DFT results

Within r2SCAN meta-GGA, the second form of the Σ3 (110) twist boundary in copper with sulfur at interstitial position 3 and the host atom at the compressed site removed is found to have an energy of segregation per defect of -0.908 eV, a grain boundary energy of 0.46 J/m², an excess volume of 0.847 Å and a specific GB resistivity γ of 0.6087 fΩ m².
Within PET-MAD (a learned potential), the C-decorated Ru (10-11) grain boundary (interstitial sites 2 and 3 occupied) is found to have an energy of segregation per defect of -0.233 eV and an excess volume of 0.885 Å.
a Σ3 twist (110) grain boundary in W with F in hole 1 and S for its roomy atom was studied in PET-MAD (a learned potential), where its energy of segregation per defect equals -2.53 eV and its excess volume equals 1.10 Å.
oxygen on a monolayer of Re on W(110) at -0.7% strain was studied in the mean of r2SCAN and BEEF-vdW, where its oxygen adsorption energy (θ = 1/4 ML) equals -3.39 eV, its differential adsorption energy of oxygen on going from 1/4 to 1/2 monolayer equals -3.17 eV, its differential O adsorption energy from 1/2 to 1 ML equals -2.63 eV, its work function change at 1/4 ML equals 0.21 eV, its frequency of the oxygen vibration normal to the surface at 1/4 ML coverage equals 506 cm^-1 and its energy change ΔE for reversing the order of the top two layers beneath an oxygen adlayer equals -0.12 eV per atom.
Within the mean of r2SCAN and BEEF-vdW, the ruthenium (0001) surface with adsorbed O from an O<sub>2</sub> exposure of 3 × 10⁻⁶ Torr·s at 350 K is found to have a chemisorption energy of the last oxygen atoms added of -2.26 eV and a mean ΔE<sub>ads</sub> per adsorbed O atom of -2.79 eV.
the O/Hf(0001) system at an applied strain of -2.5% was studied in the mean of r2SCAN and BEEF-vdW (remark: may be unconverged), where its work function change at 1/4 ML equals -0.26 eV.
the reaction between HF, CH<sub>3</sub>OH and F<sub>3</sub>Si–OH was studied in CCSD(T) at the basis limit, where its activation energy equals -0.267 eV and its E(products) − E(reactants) equals -0.317 eV.
As for Si in the film (site 1, with 6 Ti and 2 Si as neighbours) at a contact of amorphous Ti0.50Si0.50 on Si, sample 11 was studied in a tunnelling model on r2SCAN (VASP, unrelaxed), where its log10 of the specific contact resistance in Ω cm² equals -9.23.
As hopping along Si⁰-Si²⁺-O at a Si(111)/SiO2 interface, model A (entry 20: Si-Si 2.39 Å, Si-O-Si 135°) at -7.0% strain was studied in PET-MAD (a learned potential), where its ΔE<sub>f</sub> referenced to the same atom in the Si crystal equals 2.71 eV and its total-energy change for the migration step equals 1.15 eV.
Si hopping along C(for Si²⁺)-NH(for O)-Si⁴⁺ at a Si(001)/SiO2 interface, model A (across 19: Si-O-Si 144°) was studied in HSE06 (VASP, on a learned potential's structure, mesh: 2), where its ΔE<sub>f</sub> referenced to the same atom in the Si crystal equals 2.09 eV and its total-energy change for the migration step equals 1.43 eV.
Within r2SCAN (our DFT code), oxygen chemisorbed on a one-atom-thick technetium overlayer on platinum on the (111) face of palladium at -2 percent strain (remark: may be unconverged) is found to have a work function change at 1/4 ML of -0.17 eV.
selenium incorporated in the film on the Si site surrounded by 5 Ti and 2 Si atoms (site 2) in wide sample 4 of silicon contacted with amorphous Ti<sub>0.50</sub>Si<sub>0.50</sub> was studied in r2SCAN meta-GGA, where its change in volume relative to the undoped structure equals 5.43 Å3, its energy left over after taking out the dopant atom equals 0.00024 eV and its residual volume change after dopant removal (absolute value) equals 0.11 Å3.
Within r2SCAN (VASP, relaxed), Sb for Si in plane 2 (site 3, with 2 Ti and 4 Si as neighbours) at a contact of amorphous Ti0.50Si0.50 on Si, sample 14 is found to have an energy of segregation from the bulk of -0.985 eV, a change in n-type Schottky barrier height of -0.0403 eV and a change in volume relative to the undoped structure of 11.3 Å3.
Sb hopping along Si²⁺-O-Si⁴⁺ at a rough Si(001)/SiO2 interface (across 26: Si-O-Si 159°) was studied in PET-MAD (a learned potential), where its ΔE<sub>f</sub> referenced to the same atom in the Si crystal equals 3.09 eV and its E<sub>m</sub> equals 0.877 eV.
Within r2SCAN meta-GGA, a Ru (20-21) grain boundary with interstitial S at site 1 and substitutional O at the loose site is found to have an energy of segregation per defect of -1.67 eV, a grain boundary energy of -1.21 J/m², an excess volume of 1.03 Å and a specific GB resistivity γ of 0.9245 fΩ m².
Within r2SCAN (VASP, on a learned potential's structure, spin orbit: False), Ge hopping along Si⁰-C(for Si¹⁺)-NH(for O) at a Si(110)/SiO2 interface, model A (entry 46: Si-Si 2.36 Å, Si-O-Si 146°) at +1.4% strain is found to have a total-energy change for the migration step of -1.36 eV and an E<sub>m</sub> of 1.30 eV.